Simulation summary

low-density amorphous InGaZnO$_{4}$ (4.75 g/cm³), O atom (bonded to 2 In and 1 Ga at 1.84 to 2.10 Å), defect-free, melt-quenched sample 8 by r²SCAN with semicore states (remark: such values missed their lab check; a learned potential made the glass) -> quadrupole coupling C_Q of ¹⁷O 4.08 MHz